DFT results

cubic Fr2TlPdF6 [Fm-3m] by r2SCAN meta-GGA -> formation energy relative to the convex hull 18 meV/atom, mass per unit volume 7.09 g cm⁻³, formation enthalpy with spin-orbit coupling -2.220 eV atom⁻¹
cubic AgBi5Se8 [F-43m] by r2SCAN+rVV10 -> effective mass of electrons 0.31 m₀
tetragonal CsKCd2F6 [P4/mmm] by r2SCAN meta-GGA -> mean Bader basin volume V_Bader of Cs 31.8 Å3, mean Bader basin volume V_Bader of K 21.1 Å3, mean Bader basin volume V_Bader of Cd 13.7 Å3, mean Bader basin volume V_Bader of F 15.5 Å3
monoclinic SmMo2SbO9 [C2/c] by HSE06 hybrid DFT (remark: 4f levels left out) -> theoretical VBM–CBM gap 4.3 eV
monoclinic BaP3 [P21/c] by r2SCAN+rVV10 -> ΔE(VB1–VB2) 0.00 eV
tetragonal YAu2Al4Si [P4/nmm] by r2SCAN meta-GGA -> imaginary part of the dielectric constant due to interband transitions at 3 eV 19, imaginary part of the dielectric constant due to interband transitions at 5 eV 7.4
monoclinic CaBiO3 [C2/m] by r2SCAN meta-GGA -> average volume per atom 15 Å3/atom
RbPa(PO4)2 [P-3] by r2SCAN meta-GGA -> Rb 4p electron count per atom (filled states) 6.0, band center ε_4p − E_VBM of occupied Rb states -8.03 eV, Pa 6d electron count per atom (filled states) 1.6, band center ε_6d − E_VBM of occupied Pa states -4.26 eV, Pa 5f electron count per atom (filled states) 1.4, band center ε_5f − E_VBM of occupied Pa states -2.73 eV
tetragonal NbV4Cr5 [P4/mmm] by r2SCAN meta-GGA -> E_form 0.1 eV atom⁻¹
tetragonal SrCaF4 [I41/amd] by r2SCAN + spin-orbit coupling -> hole-band spin splitting 0.00 meV, α (VB spin splitting) 0.00 eV Å, conduction-band spin splitting 0.00 meV, conduction-band spin-splitting constant α 0.00 eV Å
hexagonal iron tetraboride (FeB4) [P63/mmc] by r2SCAN meta-GGA -> magnetization 0.36 T, DOS spin polarization at E_F -35 %
triclinic NaLi2ICl6 [P1] by r2SCAN+rVV10 -> ΔE(VB1–VB2) 0.16 eV